DFT results

Q: What does r2SCAN+rVV10 give for bis(ethylcyclopentadienyl)ruthenium adsorbed on a full inhibitor layer of (dimethylamino)trimethylsilane (bound by SiMe3(NMe2) → SiC3H9* + C2H6N*; 1.2 per nm²) on (2×1) oxygen-covered W(110) surface (½ ML in threefold sites) (lateral cell area: 1.70 nm²)?
A: The shortest adsorbate–surface H–W distance (H of the adsorbate, W of the surface) is 3.14 Å, the height of the precursor's Ru relative to the undisturbed layer's topmost non-H atom is 1.8 Å and the net Bader charge of the adsorbed molecule is 0.00 e.